Q: What does MS1 give for Pb substituting for V in V3Co (Pm-3n) (1 in 24) (remark: doubtful: it includes the strain energy of another functional's geometry)?
A: The energy of substitution is 2.31 eV.

Q: What does r2SCAN+SOC give for the point defect Ru_Rh in Heusler Rh2CuSn (Fm-3m, no. 225) (1 out of 16)?
A: The energy of substitution is 1.04 eV.

Task: estimate the r2SCAN+rVV10 result for the point defect Mn_Co (site 3 of 3) in rhombohedral IrCo7Si8 (R3, no. 146) (1 out of 14) (remark: doubtful: it includes the strain energy of another functional's geometry).
Answer: energy of substitution 0.69 eV

Q: What does MACE-MPA-0 (machine-learned potential) give for the point defect Hf_K in C14 Laves phase KAg2 (1 out of 12)?
A: The energy of substitution is 2.00 eV.

Q: What does PET-MAD-S 1.6 (machine-learned potential) give for the point defect Sn_Al in hexagonal MgAlB4 (P6/mmm, no. 191) (1 out of 4)?
A: The energy of substitution is 3.87 eV.

Q: What does MACE-MPA-0+D3(BJ) (machine-learned potential) give for the point defect Eu_K in rhombohedral perovskite KNbO3 (1 out of 9)?
A: The energy of substitution is -2.70 eV.

Q: What does vdW-DF2 give for the point defect Na_Ca in rhombohedral Ba2CaBiO6 (R-3, no. 148) (1 out of 4) (remark: doubtful: it includes the strain energy of another functional's geometry)?
A: The energy of substitution is 4.99 eV.

Task: estimate the r2SCAN+rVV10 result for the point defect Pb_Tl (site 1 of 2) in monoclinic ordered Cs0.5Rb0.5TlI2 (P2/m, no. 10) (1 out of 8).
Answer: energy of substitution 1.47 eV